DFT results

r2SCAN+U run on monoclinic K2NaNi3O6 (space group P2/m, monoclinic) finished: calculated density = 3.94 g/cm3, E_compound − E_competing phases = 76 meV/atom
r2SCAN+rVV10 run on tetragonal protactinium diantimonide (PaSb2) (space group P4/nmm, tetragonal) finished: mean atomic volume = 27 Å³/atom